First-principles data

bare GaN(10-10), etch step CCl4(g) → CCl3 (on 2 Ga) + Cl (on 1 Ga), where the CCl3 is held only through its Cl, with no bond from its C to the surface (CCl4 breaking its C-Cl bond), 0.99 nm² cell by r²SCAN+rVV10 (remark: not checked against measurements; a far lower form of the product probably exists; a structure isn't fully relaxed; the path was followed in a higher electronic state) -> E$_{a}$,rev 0.49 eV
α-cristobalite SiO2(101) with 4.9 single silanols per nm², reaction O-H* + BCl3 + pyridine → O-BCl2* + pyridine·HCl (first ligand exchange), 1.63 nm² cell by rev-vdW-DF2//r²SCAN+rVV10 (remark: r2SCAN+rVV10 missed its lab check on barriers; a higher saddle may lie on the way; the saddle covers only a later part of the step; the saddle covers only part of the step) -> ΔE‡_rev (adsorbed products → TS) 0.03 eV
Ga dangling bond (two As and one O neighbours) near the interface of Al$_{2}$O$_{3}$ on Ga-terminated GaAs(001), 0.8 Å into the GaAs from interface 1, the upper cation-terminated (001) face of GaAs against Al2O3, total charge 0, reaction: among the atoms of Ga-H + HF, a step that breaks Ga-H, Al-O, Al-O, O-Al and F-H and forms Ga-O, O-Al, O-Al, Al-F, Al-F, Al-O, Al-O and H-H by HSE06 (remark: one path at one site in one model; a more direct path may be much lower; a doubtful saddle; no saddle lies above both ends; the products have a lower arrangement; not checked against measurements) -> E$_{a}$,rev 1.22 eV
silicon dangling bond back-bonded to three silicon atoms near the interface of Al$_{2}$O$_{3}$ with Si(001), 0.5 Å into the Si from interface 2, the lower (001) face of Si against Al2O3, total charge 0, reaction: Si-F + H2O → Si-OH + HF by HISS (remark: one path at one site in one model; an end point may not be fully relaxed; more than one step, with one saddle converged; the path dips below its end; not checked against measurements) -> E$_{a}$,rev 1.08 eV